First-principles data

Compound, Symmetry, Case, Theory, Remark, Electron effective mass [m_0], experiment
CH3N3O2Se, "P-1, #2", -, r²SCAN+D3(BJ), doubtful, 3.48, -
chalcopyrite CuBS2, -, +1.6% biaxial strain in the (100) plane, DFT (PBEsol), -, 0.45, -
CaAu2GeS2Se2, "P21212, #18", -, mBEEF, -, 0.38, -
bismuth yttrium indium oxide (Bi2YInO6), "Pc, #7", -1.2% biaxial strain in the (001) plane, DFT (PBEsol), -, 1.35, -
CSe2, "Pbcn, #60", -, r²SCAN+D3(BJ), doubtful, 1.11, -
C20H24N4O10, P-1, at 1.5 GPa, r²SCAN+D3(BJ), doubtful: the cell isn't fully relaxed, 4.43, -
Cd2Be4Se3Te3, P3m1, -, DFT (PBEsol), -, 0.16, -
C4H5N3O2, P1, at 6 GPa, r²SCAN+D3(BJ), doubtful, 2.14, -
36H-SiC, -, "+4.5% uniaxial strain along [0001], other dimensions held", r2SCAN meta-GGA, -, 0.57, unstrained SiC (phase not stated): electron mass = 0.6 m_e
CClN, "I4mm, #107", -, r2SCAN meta-GGA, doubtful, 1.29, -
Zn2OCl2, "Fddd, #70", -, HSE06 hybrid DFT, -, 0.32, -
MgAl2O4 spinel, -, -, r2SCAN meta-GGA, -, 0.39, -